{"compound": "adsorbate-free Ru(0001)", "system": "F atom (bonded to C; one of 3 alike) of intact adsorbed CF3COOH, coverage 0.99 per nm²", "method": "r2SCAN+rVV10", "r(F-C) [angstrom]": 1.34, "perpendicular height above the outermost heavy atom of the adsorbate-free substrate [angstrom]": 3.2}
{"compound": "amorphous SiO2 with 4.1 OH per nm²", "system": "reaction O-H* + HfCp2Cl2 → O-Hf(C5H5)Cl2* + CpH (HfCp2Cl2 = dichlorobis(cyclopentadienyl)hafnium) at a full inhibitor layer of acetic acid (bound by AcOH + OH* → C2H3O2* + H2O; 3.4 per nm²), less one molecule per cell,, 1.45 nm² cell, gas at 10 Pa", "method": "transition-state theory on ωB97M-V//r2SCAN+rVV10", "remark": "not checked against measurements; one patch of a glass that a learned potential made; the slab has a lower form; with estimated vibrations", "log10(k/s⁻¹) from the adsorbed state at 250 °C": -6.9}